Simulation summary

With HSE06, we obtain for the calcium oxide CaO2 (Immm) a lattice parameter a of 3.979 angstrom, a unit cell dimension b of 4.218 angstrom, a c lattice constant of 4.591 angstrom, a ρ of 3.107 g/cm3 and an average nearest-neighbor distance ⟨dNN⟩ of 1.787 angstrom. Measurements on CaO2 (I4/mmm) find a density of 3.23 g/cm³.
With LAK, we obtain for the lanthanum tantalum oxide LaTaO4 (P4/nbm) (remark: doubtful: it includes the strain energy of another functional's geometry) a heat of formation of -3.63 eV/atom.
With r2SCAN, we obtain for KAg2PO3S (Cm) a heat of formation of -1.41 eV/atom.
With HSE06, we obtain for the Sr-Pt-Ga compound SrPt3Ga2 (P6/mmm) (remark: without LO-TO splitting) a highest-frequency Γ mode without LO–TO splitting of 239 1/cm.